{"formula": "VFe14Si", "sg": "Cmmm", "xc": "r²SCAN", "V atomic magnetic moment μ(V) [μB]": -1.67, "Si atomic magnetic moment μ(Si) [μB]": -0.09}
{"formula": "LaMnCo2", "sg": "R-3m, #166", "xc": "r²SCAN", "formation energy [eV per atom]": 0.1}
{"formula": "Zn2MnI6", "sg": "C2/m, #12", "xc": "r²SCAN+U+rVV10", "unsigned on-site spin magnetic moment (Mn, w/ SOC) [μB]": 4.60}
{"formula": "VO2", "sg": "C2/m, #12", "xc": "HSE06", "largest magnitude of the magnetisation integrated over one V-centred atomic sphere [μB]": 0.78}
{"formula": "Cs3CeCu2Br9", "sg": "P-3m1, #164", "xc": "r²SCAN+rVV10", "Cs 5p orbital occupancy per atom": 6.0, "normalized first moment of the occupied Cs 5p projected density of states about EF [eV]": -7.98, "Ce 5d orbital occupancy per atom": 1.8, "Ce 4f orbital occupancy per atom": 1.4, "normalized first moment of the occupied Ce 4f projected density of states about EF [eV]": -0.41, "Cu 3d orbital occupancy per atom": 9.6}
{"formula": "CsLiLa2Se4", "sg": "Cmcm, #63", "xc": "r²SCAN+rVV10", "Li quadrupolar coupling constant CQ (absolute value) [MHz]": 0.061, "highest Li NQR frequency [MHz]": 0.031, "main component Vzz of the EFG tensor at La [×10²¹ V/m²]": 2.69, "asymmetry parameter η of the La EFG tensor": 0.61, "La quadrupolar coupling constant CQ (absolute value) [MHz]": 13.4, "highest La NQR frequency [MHz]": 2.76}
{"formula": "La3AcH8", "sg": "Pm-3m, #221", "xc": "r²SCAN", "unscreened Drude plasma energy [eV]": 3.92, "lowest volume plasmon energy Ep [eV]": 1.35, "transparency window width above the plasmon energy [eV]": 0.23, "solar absorptance of an opaque sample [%]": 59, "daylight transmittance of a 10 nm film [%]": 56, "average interband ε₂ between 800 and 2500 nm": 0.11}
{"formula": "SbPoCl", "sg": "P63mc, #186", "xc": "HSE06", "calculated band gap Eg [eV]": 0.8}
{"formula": "La2AsICl", "sg": "P3m1", "xc": "r²SCAN+rVV10", "dNN(La–Cl) [Å]": 2.95, "dNN(La–As) [Å]": 3.01, "dNN(La–I) [Å]": 3.28}
{"formula": "BaCu2(PO4)2", "sg": "P-1, #2", "xc": "r²SCAN", "band-gap shift per unit pressure [meV/GPa]": -27.5, "calculated band gap volume deformation potential [eV]": 1.52, "calculated direct band gap deformation potential ∂Eg,dir/∂ln V [eV]": 1.46, "d ln μ/d ln V of the magnetic moment μ": 0.02, "inverse volume compressibility [GPa]": 55.3}
{"formula": "CsNaCeCl6", "sg": "P-31c, #163", "xc": "r²SCAN+rVV10 shifted to the HSE06 gap", "ordinary refractive index at 589 nm": 1.72, "real part of the refractive index for E ∥ c at 589 nm": 1.71}
{"formula": "SrGeO3", "sg": "C2/c", "xc": "r²SCAN", "main component Vzz of the EFG tensor at Ge [×10²¹ V/m²]": -13.2, "asymmetry parameter η of the Ge EFG tensor": 0.56, "Ge quadrupolar coupling constant CQ (absolute value) [MHz]": 62.7, "highest Ge NQR frequency [MHz]": 10.2}